Computed values

Mg2Cd2Zn2Se5S (C2) was studied in PET-OMat-S (machine-learned potential), where its shear sound speed (polycrystalline) equals 2.091 km/s and its Θ_D (elastic) equals 235.3 K.

Al5Co4Mn (P4/mmm, no. 123) was studied in r²SCAN (remark: doubtful), where its shear sound speed (polycrystalline) equals 4.188 km/s and its Θ_D (elastic) equals 607.0 K.

Zr3Ni4Si2Ge2 (Cm) was studied in MACE-MPA-0 (machine-learned potential), where its shear sound speed (polycrystalline) equals 3.652 km/s and its Θ_D (elastic) equals 491.1 K.

Within r²SCAN, Zn3Pt3Sc2Zr (Amm2, no. 38) is found to have a shear sound speed (polycrystalline) of 1.730 km/s and a Θ_D (elastic) of 225.4 K.

Within GGA-PBEsol, Zr4TiHf3O4 (P3m1, no. 156) is found to have a shear sound speed (polycrystalline) of 3.234 km/s and a Θ_D (elastic) of 434.5 K.

Within PET-OMat-S (machine-learned potential), GaZn3YLa3 (R3m, no. 160) is found to have a shear sound speed (polycrystalline) of 1.931 km/s and a Θ_D (elastic) of 217.2 K.

Within MACE-MPA-0 (machine-learned potential), V6AlFeN2 (Amm2) is found to have a shear sound speed (polycrystalline) of 3.215 km/s and a Θ_D (elastic) of 474.4 K.

Within PET-OMAD-S (machine-learned potential), Cd5HgS3Se3 (Cm) is found to have a shear sound speed (polycrystalline) of 1.617 km/s and a Θ_D (elastic) of 182.2 K.

Pb4Mg3Se7 (C2/m, no. 12) was studied in GGA-PBEsol, where its shear sound speed (polycrystalline) equals 2.047 km/s and its Θ_D (elastic) equals 231.6 K.

Sc4CSe2S (Cmmm) was studied in HISS, where its shear sound speed (polycrystalline) equals 3.995 km/s and its Θ_D (elastic) equals 504.4 K.

Within SevenNet-l3i5+D3(BJ) (machine-learned potential), GdYSc2O6 (Pmn21) is found to have a shear sound speed (polycrystalline) of 3.622 km/s and a Θ_D (elastic) of 520.2 K.

PbMgBa6O2 (Fm-3m, no. 225) was studied in SevenNet-0 (machine-learned potential), where its shear sound speed (polycrystalline) equals 1.626 km/s and its Θ_D (elastic) equals 166.1 K.